Computed values

crystal; case; functional; remark; transition-state destabilisation relative to the clean surface, both energies referenced to the gas (positive = less stable) [eV]
the reaction MoCp2Cl2* → Mo(cyclo[CCHCHCHCH])CpCl2* + H* on Mo(110) precovered with 6.8 Cl per nm²; 1.75 nm² cell; RPBE//rev-vdW-DF2; it binds differently on the clean surface; 2.12
reaction Ir(MeCp)(chd)* → Ir(MeCp)* + chd* on Ir(111) precovered with 5.6 CO per nm²; 1.61 nm² cell, chd: 1,3-cyclohexadiene; rev-vdW-DF2; "this method missed its lab check on clean surfaces' barriers; the clean surface's value is doubtful; DFT didn't follow the whole path; it binds differently on the clean surface"; -0.43
surface step Rh(acac)3* → Rh(acac)2* + acac* on a slab of Rh(111) carrying 1.3 preadsorbed acetylacetonate per nm²; 1.57 nm² cell, acac: acetylacetonate; RPBE//rev-vdW-DF2; "DFT didn't follow the whole path; the clean surface's value is doubtful; further bonds break past the saddle"; 1.77
the reaction Al(N(CH3)2)3* → Al(N(CH3)2)2* + N(CH3)2* on Al-terminated RuAl(100) precovered with 5.0 Cl per nm²; 1.61 nm² cell; rev-vdW-DF2; "this method missed its lab check on clean surfaces' barriers; the layer rearranges into a higher form than its reference, and a lower one may exist; it binds differently on the clean surface"; 0.22
Si₂H₆(ads) → SiH₃SiH₂(ads) + H(ads) on Mo₃Si(110) (Si termination, I precoverage 5.9 nm⁻²); slab cell with a surface area of 1.35 nm²; rev-vdW-DF2; "this method missed its lab check on clean surfaces' barriers; getting through the layer probably has a higher barrier; it binds differently on the clean surface"; 1.55
reaction Si2Cl6* → 2 SiCl3* on Si-terminated CoSi2(111) precovered with 0.7 iPr-dad per nm²; 1.49 nm² cell, iPr-dad: 1,4-diisopropyl-1,4-diazabutadiene; r2SCAN+rVV10//rev-vdW-DF2; "the same calculation in rev-vdW-DF2 missed its lab check on clean surfaces' barriers; only an estimate, as no saddle converged; the clean surface's cell may differ in width; the clean surface's value is doubtful"; -0.64
the reaction CH3CH(CH3)OH* → CH3CH(CH3)O* + H* on Ru(0001) precovered with 1.3 PhEt per nm²; 1.59 nm² cell, PhEt: ethylbenzene; optB88-vdW//rev-vdW-DF2; "the same calculation in rev-vdW-DF2 missed its lab check on clean surfaces' barriers; the clean surface's cell may differ in width"; -0.04
cleavage of Si₃H₈* into SiH₃SiH₂SiH₂* and H* on the (111) face of Ni/Si-terminated NiSi predosed with 1.3 iPr-amd per square nanometre; 1.54 nm² cell, iPr-amd: N,N'-diisopropylacetamidinate; optB88-vdW//rev-vdW-DF2; "the same calculation in rev-vdW-DF2 missed its lab check on clean surfaces' barriers; getting through the layer probably has a higher barrier; the clean surface's cell may differ in width"; 0.10
Si₃H₈* → SiH₃SiHSiH₃* + H* on Si-terminated C54-TiSi₂(111) with 8.8 Br/nm² preadsorbed; slab cell with a surface area of 1.36 nm²; r2SCAN+rVV10//rev-vdW-DF2; "the same calculation in rev-vdW-DF2 missed its lab check on clean surfaces' barriers; the layer has a lower arrangement that the search missed; the surface itself rearranges; counts from the reactant's rearranged layer; the top may be too high, as its layer is in a higher form than the reactant's; the search may have missed a lower arrangement of the layer; may include a further rebuilding of the surface; the layer is metastable; it binds differently on the clean surface; the clean surface's value is doubtful"; 2.64